Simulation summary

At the r2SCAN meta-GGA level, interstitial O at the Σ7 (321)[-111] symmetric tilt grain boundary in bcc W (60-site bicrystal (narrowest width 5.5 Å, GBs 13 Å apart) with one O per 0.38 nm² of GB, stretched normal to the GB plane at 0 K with the lateral cell vectors frozen, strain defined with respect to the clean GB cell's length) shows a distance between the W-W neighbours that the load stretches most (at the highest stress) of 3.67 Å, a radius of the largest void, to the nearest nucleus (at the highest stress) of 2.4 Å and a largest lateral slip between neighbouring atoms (at the highest stress) of 0.1 Å.